Calculated properties

PBEsol run on ZrTiTe3 in P21/m, (010) surface, 7.6 Å film finished: E_vac − E_F = 4.63 eV
MGGAC run on intermetallic YAl, thin film exposing the (001) face, ≈11 Å thick, Al → In substitution at the outermost Al sites finished: E_vac − E_F = 3.74 eV
WC run on WIr3 in Pm-3m, (111) surface, 6.7 Å film finished: E_vac − E_F = 5.43 eV
PBEsol run on LaScC in Pmmn, (010) surface, 4.6 Å film finished: E_vac − E_F = 2.49 eV
r2SCAN run on trigonal palladium nickel telluride (Pd2NiTe6) in P-31m, (10-10) surface plane, 6.0 Å slab finished: E_vac − E_F = 4.93 eV
r2SCAN run on monoclinic intermetallic Mg2PdAu8(001) in C2/m, 18.6 Å slab finished: E_vac − E_F = 4.71 eV
r²SCAN+D3(BJ) run on VSiTe in P4/nmm, sheet, 2 layers finished: E_vac − E_F = 4.55 eV
BLYP run on tetragonal strontium manganese antimonide (SrMnSb2) in P4/nmm, (100) surface plane, 8.7 Å slab (remark: not the ground state) finished: E_vac − E_F = 2.85 eV
r²SCAN+SOC run on orthorhombic intermetallic YZr2Ga(110) in Cmcm, 8.3 Å slab finished: E_vac − E_F = 3.15 eV
AM05 run on orthorhombic intermetallic PtAl3(100) in Pnma, 6.8 Å slab finished: E_vac − E_F = 3.88 eV
r2SCAN run on SrAuCuGe2 in I-4m2, (100) surface, 10.9 Å film finished: E_vac − E_F = 3.93 eV
PBEsol run on MgY3Ir3Zn2 in Amm2, (010) surface, 6.1 Å film finished: E_vac − E_F = 3.18 eV
AM05 run on lanthanum silver silicide (La2AgSi), thin film exposing the (010) face, roughly 9 angstroms thick, using the ordered phase's crystallographic axes, outermost silver atoms replaced by copper finished: E_vac − E_F = 2.29 eV
HSE12s run on trigonal intermetallic Ca2Ag6Zn(10-10) in P-3m1, 10.1 Å slab finished: E_vac − E_F = 3.21 eV
PBEsol run on orthorhombic Ni5GeAs2(001) in Immm, 11.2 Å slab finished: E_vac − E_F = 4.96 eV
PBEsol run on hexagonal titanium silicide (Ti2Si) in P-62m, (10-10) surface plane, 11.8 Å slab finished: E_vac − E_F = 4.01 eV
PBEsol run on μ-phase Ni7Ta6(10-11), 12.3 Å slab finished: E_vac − E_F = 4.37 eV
vdW-DF2 run on La3AuGa3Ge2 in P-62m, (10-10) surface, 12.6 Å film finished: E_vac − E_F = 2.43 eV
PBEsol run on tetragonal intermetallic MgAgBi(001) in P4/nmm, 6.9 Å slab (remark: doubtful) finished: E_vac − E_F = 3.63 eV
r2SCAN run on tetragonal intermetallic Ag9Cu(101) in P4/m, 13.5 Å slab finished: E_vac − E_F = 4.11 eV
LDA run on AgPSe in Pnma, (100) surface, 6.1 Å film finished: E_vac − E_F = 4.77 eV
r²SCAN+SOC run on rhombohedral gold indium antimonide (AuIn4Sb) in R-3m, (11-20) surface plane, 9.2 Å slab finished: E_vac − E_F = 4.17 eV
HSE06 run on orthorhombic intermetallic NiCu5(010) in Amm2, 3.8 Å slab finished: E_vac − E_F = 4.31 eV
SG4 run on tetragonal intermetallic Ru5Ir4(100) in I4/mmm, 16.1 Å slab finished: E_vac − E_F = 4.48 eV